rhombohedral HfNbCN (space group R3m, No. 160), neutral vacant Nb site, 28-atom cell, chemical potentials of the pure elements by GGA-PBE => E_f 3.15 eV
trigonal Mo4S6SeTe (space group P3m1, No. 156), neutral Se interstitial, 36-atom cell, chemical potentials of the pure elements by DFT-LDA (remark: doubtful: it includes the strain energy of another functional's geometry) => E_f 0.95 eV